We ran r2SCAN molecular dynamics on the recoil ejection of SiBr from the surface of Si(111), with one H on each top Si atom, then modified (H replaced by Br: 5.2 per nm²) (kick along the outward normal to the group SiBr as a whole, which has 3 Si-Si bonds to the surface and whose Si lies 2.23 Å below the highest atom, 1.15 nm² cell at 0 K, one trajectory after a recoil of 16.42 eV) and found that its F_restoring on SiBr at t = 9.63 fs is 3.19 eV/Å, its F_restoring on SiBr at t = 19.78 fs is 4.51 eV/Å, its F_restoring on SiBr at t = 30.3 fs is 4.01 eV/Å, its F_restoring on SiBr at t = 41.35 fs is 2.55 eV/Å, its F_restoring on SiBr at t = 54.94 fs is 2.04 eV/Å and its F_restoring on SiBr at t = 67.28 fs is 2.03 eV/Å.